DFT results

compound; symmetry; case; theory; remark; log10 of the vacancies per host atom needed to trap half of the S (100 °C); log10 of the vacancies per host atom needed to trap half of the S (400 °C); log10 of the vacancies per host atom needed to trap half of the S (800 °C)
cubic Ni3Al; Pm-3m, cubic; S trapped at a vacancy of Ni; PBEsol on rescaled r²SCAN geometries; "not checked against measurements; run without spin, though r2SCAN would give the crystal moments"; -36.3; -21.0; -14.0